Computed values

At the LAK ΔSCF on r²SCAN geometries level, an O atom (of a hydroxyl; neighbours Zn at 1.99 Å (which has 4 O), Zn at 2.04 Å (6 O), In at 2.15 Å (6 O); H at 1.007 Å; 1.01 Å from the defect) at interstitial H (charge +1; as a hydroxyl; nearest metals Zn at 2.3 Å, Zn at 2.3 Å, Zn at 2.6 Å, Zn at 2.6 Å and In at 2.8 Å) in amorphous InGaZnO4 (remark: a learned potential made the glass; without the cell's charged background, about 0.2 eV higher per unit of positive charge) shows an O 1s core-level shift (CLS) from the mean O binding energy in the pristine film of 0.91 eV.